At the r²SCAN on r²SCAN+rVV10 geometries level, a surface C atom (bonded to 3 H, and to O of the adsorbate; 0.3 Å above the adsorbate-free surface's top heavy atom) beside reacted atomic O (turned into CH3O (with CH3 from the slab, on Si)) on α-cristobalite SiO$_{2}$(101) surface with 4.9 Si-CH$_{3}$ groups per nm² (adsorbed at an areal density of 0.61/nm²) (remark: other products may be lower) shows a Bader atomic charge q(C) in the electronic ground state of 0.49 e and a Bader charge of C with the core hole (hole charge included) of -0.58 e. According to r²SCAN on r²SCAN+rVV10 geometries, a C atom (in C4H12NSi; bonded to 3 H and Si; C-Si 1.90 Å) of reacted SiMe3(NMe2) (split into C4H12NSi (on Mo) and CH3 (on Mo)) on pristine molybdenum (110) substrate (adsorbed at an areal density of 0.89/nm²) (remark: other products may be lower) has a Bader atomic charge q(C) in the electronic ground state of -0.64 e, a Bader charge of C with the core hole (hole charge included) of -1.35 e and a ΔN$_{Bader}$ of the adsorbate (core-hole state minus ground state, overestimates charge transfer) of 0.67. At the r²SCAN on r²SCAN+rVV10 geometries level, a C atom (bonded to 3 H and C) of intact adsorbed acetic acid on amorphous Al$_{2}$O$_{3}$ bearing 7.2 fluorine atoms per square nanometer (adsorbed at an areal density of 0.90/nm²) (remark: one small patch, and a learned potential made the glass; the surface is metastable, as it has a lower form) shows a Bader atomic charge q(C) in the electronic ground state of 0.00 e, a Bader charge of C with the core hole (hole charge included) of -1.12 e and a ΔN$_{Bader}$ of the adsorbate (core-hole state minus ground state, overestimates charge transfer) of 0.07. According to r²SCAN on r²SCAN+rVV10 geometries, a C atom (bonded to 2 H and C, and to Ru of the surface; one of 2 alike) of intact adsorbed C2H4 on (2×2)-O_hcp/Ru(0001) at θ_O = 0.25 (adsorbed at an areal density of 0.99/nm²) has a Bader atomic charge q(C) in the electronic ground state of -0.18 e, a Bader charge of C with the core hole (hole charge included) of -1.23 e and a ΔN$_{Bader}$ of the adsorbate (core-hole state minus ground state, overestimates charge transfer) of 0.73. At the r²SCAN on r²SCAN+rVV10 geometries level, a C atom (in C2HF3O2; bonded to 2 O and C, and to Si of the surface) of reacted CF3COOH (inserted into a surface Si-Si bond) on silicon (100) surface (2×1) whose dimers each carry one hydrogen atom and one OH group, with all the groups on the same side of the row (adsorbed at an areal density of 0.85/nm²) (remark: other products may be lower) shows a Bader atomic charge q(C) in the electronic ground state of 0.61 e, a Bader charge of C with the core hole (hole charge included) of -0.14 e and a ΔN$_{Bader}$ of the adsorbate (core-hole state minus ground state, overestimates charge transfer) of 0.35. According to r²SCAN on r²SCAN+rVV10 geometries, a C atom (in C2H5O; bonded to 3 H and C) of reacted EtOH (split into C2H5O (on Hf) and H (on O)) on bare monoclinic HfO2(001) (coverage 0.95 per nm²) (remark: the surface is metastable, as it has a lower form; other products may be lower) has a Bader atomic charge q(C) in the electronic ground state of 0.02 e, a Bader charge of C with the core hole (hole charge included) of -1.11 e and a ΔN$_{Bader}$ of the adsorbate (core-hole state minus ground state, overestimates charge transfer) of 0.13.